{"formula": "monoclinic hafnium tantalum vanadium oxide HfTaV2O8", "sg": "C2/m", "xc": "r2SCAN", "E_form [eV per atom]": -3.08}